Simulation summary

Br$_{10}$Fe$_2$Zr (space group C2/m) by r2SCAN+rVV10 → density 4.46 g/cm³, energy above competing phases 27 meV/atom, cohesive energy 3.36 eV/atom